First-principles data

Compound; System; Functional; Remark; Result
wurtzite AlN with 4.17% Nd on the cation sublattice; zero stress, one Al46Nd2N48 special quasirandom structure (SQS); r²SCAN+rVV10; -; "ε⊥^S (static, E ⊥ c) 8.36; ε33^S (static) 9.88"
wurtzite-type Zn0.67Mg0.33O substituted with sodium on 4.17% of the cation sites and compensating oxygen vacancies on 2.08% of the oxygen sites; zero stress, one Zn30Mg16Na2O47 special quasirandom structure (SQS); r²SCAN+rVV10; not checked against measurements; "ε⊥^S (static, E ⊥ c) 7.10; ε33^S (static) 8.41"
wurtzite Ga0.75Sc0.25N with 4.17% In on the cation sublattice; zero stress, one Ga34Sc12In2N48 special quasirandom structure (SQS); LDA; not checked against measurements; "ε⊥^S (static, E ⊥ c) 10.76; ε33^S (static) 12.91"
wurtzite AlN with 4.17% Cr on the cation sublattice; zero stress, one Al46Cr2N48 special quasirandom structure (SQS); r²SCAN+rVV10; -; "ε⊥^S (static, E ⊥ c) 8.09; ε33^S (static) 9.52"
wurtzite Al0.67Sc0.33N with 8.33% Lu on the cation sublattice; zero stress, one Al28Sc16Lu4N48 special quasirandom structure (SQS); PBEsol; -; "ε⊥^S (static, E ⊥ c) 10.38; ε33^S (static) 14.79"
wurtzite GaN with Mg on 16.7% of the cation sites and Ti on 16.7% of the cation sites; (0001) film at -2% biaxial strain, one quasi-random Ga32Mg8Ti8N48 cell; r2SCAN; not checked against measurements; "ε⊥^S (static, E ⊥ c) 10.42; ε33^S (static) 11.99"
wurtzite GaN with Sc on 50% of the cation sites; (0001) film at +2% biaxial strain, one quasi-random Ga24Sc24N48 cell; r²SCAN+rVV10; not checked against measurements; "ε⊥^S (static, E ⊥ c) 11.60; ε33^S (static) 19.36"
wurtzite Al0.75Sc0.25N with 4.17% Y on the cation sublattice; zero stress, one Al34Sc12Y2N48 special quasirandom structure (SQS); r2SCAN; -; "ε⊥^S (static, E ⊥ c) 9.44; ε33^S (static) 12.50"
Ca-Hf co-doped wurtzite GaN with 12.5% Ca and 12.5% Hf on the cation sites; zero stress, one Ga36Ca6Hf6N48 special quasirandom structure (SQS); LDA; not checked against measurements; "ε⊥^S (static, E ⊥ c) 10.98; ε33^S (static) 12.97"
wurtzite BeO with 33.3% Zn on the cation sublattice; zero stress, one Be32Zn16O48 special quasirandom structure (SQS); PBEsol; not checked against measurements; "ε⊥^S (static, E ⊥ c) 8.35; ε33^S (static) 9.21; ordinary component of the high-frequency dielectric tensor, E ⊥ c 3.59; high-frequency dielectric constant parallel to the c axis 3.68"
Ca-V co-doped wurtzite AlN with 8.33% Ca and 4.17% V on the cation sites; zero stress, one Al42Ca4V2N48 special quasirandom structure (SQS); HSE06; -; "ε⊥^S (static, E ⊥ c) 8.72; ε33^S (static) 10.51"
Zn-Zr co-doped wurtzite GaN with 8.33% Zn and 8.33% Zr on the cation sites; zero stress, one Ga40Zn4Zr4N48 special quasirandom structure (SQS); HSE06; not checked against measurements; "ε⊥^S (static, E ⊥ c) 10.07; ε33^S (static) 12.85"
wurtzite AlN with 25% Lu on the cation sublattice; zero stress, one Al36Lu12N48 special quasirandom structure (SQS); HSE06; -; "ε⊥^S (static, E ⊥ c) 8.90; ε33^S (static) 11.51"
Zn-Hf co-doped wurtzite AlN with 12.5% Zn and 12.5% Hf on the cation sites; zero stress, one Al36Zn6Hf6N48 special quasirandom structure (SQS); r2SCAN; -; "ε⊥^S (static, E ⊥ c) 9.06; ε33^S (static) 13.07"
Ca-Zr co-doped wurtzite GaN with 8.33% Ca and 8.33% Zr on the cation sites; (0001) growth plane, +2% biaxial strain, disorder represented by a single quasi-random Ga40Ca4Zr4N48 supercell; PBEsol; not checked against measurements; "ε⊥^S (static, E ⊥ c) 11.89; ε33^S (static) 14.12"
Zn-Sn co-doped wurtzite GaN with 8.33% Zn and 8.33% Sn on the cation sites; zero stress, one Ga40Zn4Sn4N48 special quasirandom structure (SQS); PBEsol; not checked against measurements; "ε⊥^S (static, E ⊥ c) 10.92; ε33^S (static) 12.40"
wurtzite AlN with charge-compensating vacancies on 4.17% of cation sites and 4.17% of N sites; Al46N46 supercell, zero stress; HSE06; -; "ε⊥^S (static, E ⊥ c) 7.53; ε33^S (static) 9.77"
wurtzite GaN with Mg on 25% of the cation sites and Zr on 25% of the cation sites; stress-free, one quasi-random Ga24Mg12Zr12N48 cell; PBEsol; not checked against measurements; "ε⊥^S (static, E ⊥ c) 11.68; ε33^S (static) 16.78"
wurtzite AlN with substitutional Zn (2.08% of cations) and substitutional O (2.08% of anions); zero stress, one Al47ZnN47O special quasirandom structure (SQS); HSE06; -; "ε⊥^S (static, E ⊥ c) 7.76; ε33^S (static) 9.17"
Zr-doped wurtzite Al0.75Sc0.25N with Zr on 18.8% of cation sites and charge-compensating vacancies on 6.25% of cation sites; zero stress, one Al24Sc12Zr9N48 special quasirandom structure (SQS); PBEsol; -; "ε⊥^S (static, E ⊥ c) 11.71; ε33^S (static) 31.75"
wurtzite Ga0.75Sc0.25N with 12.5% B on the cation sublattice; zero stress, one Ga30Sc12B6N48 special quasirandom structure (SQS); HSE06; not checked against measurements; "ε⊥^S (static, E ⊥ c) 11.46; ε33^S (static) 13.75"
Mg-Zr co-doped wurtzite AlN with 8.33% Mg and 8.33% Zr on the cation sites; (0001) growth plane, +1% biaxial strain, disorder represented by a single quasi-random Al40Mg4Zr4N48 supercell; r2SCAN; not checked against measurements; "ε⊥^S (static, E ⊥ c) 8.78; ε33^S (static) 11.52"
wurtzite GaN with 25% Nd on the cation sublattice; zero stress, one Ga36Nd12N48 special quasirandom structure (SQS); LDA; not checked against measurements; "ε⊥^S (static, E ⊥ c) 12.85; ε33^S (static) 15.16"
wurtzite AlN with Mg on 25% of the cation sites and Ta on 12.5% of the cation sites; (0001) film at +3% biaxial strain, one quasi-random Al30Mg12Ta6N48 cell; r²SCAN+rVV10; not checked against measurements; "ε⊥^S (static, E ⊥ c) 9.39; ε33^S (static) 13.29"
wurtzite Ga0.75Sc0.25N with 8.33% Lu on the cation sublattice; zero stress, one Ga32Sc12Lu4N48 special quasirandom structure (SQS); r2SCAN; not checked against measurements; "ε⊥^S (static, E ⊥ c) 10.70; ε33^S (static) 13.51"
wurtzite ZnO with Ca on 8.33% of the cation sites; (0001) film at 0% biaxial strain, one quasi-random Zn44Ca4O48 cell; PBEsol; not checked against measurements; "ε⊥^S (static, E ⊥ c) 9.56; ε33^S (static) 10.71"
wurtzite Al0.67Sc0.33N with 8.33% Y on the cation sublattice; (0001) growth plane, +2% biaxial strain, disorder represented by a single quasi-random Al28Sc16Y4N48 supercell; r²SCAN+rVV10; not checked against measurements; "ε⊥^S (static, E ⊥ c) 10.36; ε33^S (static) 16.05"
wurtzite Ga0.75Sc0.25N with 2.08% In on the cation sublattice; zero stress, one Ga35Sc12InN48 special quasirandom structure (SQS); PBEsol; not checked against measurements; "ε⊥^S (static, E ⊥ c) 11.04; ε33^S (static) 13.25"
wurtzite Al0.75Sc0.25N with Si on 8.33% of the cation sites and C on 8.33% of the anion sites; stress-free, one quasi-random Al32Sc12Si4C4N44 cell; r2SCAN; -; "ε⊥^S (static, E ⊥ c) 9.50; ε33^S (static) 12.91"
wurtzite-type Al0.67Sc0.33N substituted with zinc on 12.5% of the cation sites and compensating nitrogen vacancies on 4.17% of the nitrogen sites; zero stress, one Al26Sc16Zn6N46 special quasirandom structure (SQS); HSE06; -; "ε⊥^S (static, E ⊥ c) 9.76; ε33^S (static) 14.26"
wurtzite AlN with Gd on 16.7% of the cation sites; (0001) film at +1% biaxial strain, one quasi-random Al40Gd8N48 cell; LDA; not checked against measurements; "ε⊥^S (static, E ⊥ c) 9.88; ε33^S (static) 12.21"
wurtzite GaN with 8.33% B on the cation sublattice; (0001) growth plane, +1% biaxial strain, disorder represented by a single quasi-random Ga44B4N48 supercell; r2SCAN; not checked against measurements; "ε⊥^S (static, E ⊥ c) 10.18; ε33^S (static) 11.07"